First-principles data

| formula | method | remark | log10 of the upper limit to the high-pressure-limit rate constant (s⁻¹) at 200 °C | log10 of the upper limit to the high-pressure-limit rate constant (s⁻¹) at 300 °C |
|---|---|---|---|---|
| the gas-phase reaction [MoCl5]2 → 2 MoCl5 | a collision-limit estimate on PBE0-D3(BJ) | not checked against measurements; a ground state's spin is unsure; at the collision or kT/h limit | 13.0 | 13.1 |
| gas-phase reaction Mo(iBu)Cl5 → MoCl5 + iBu | a collision-limit estimate on PBE0-D3(BJ) | not checked against measurements; at the collision or kT/h limit | 13.0 | 13.1 |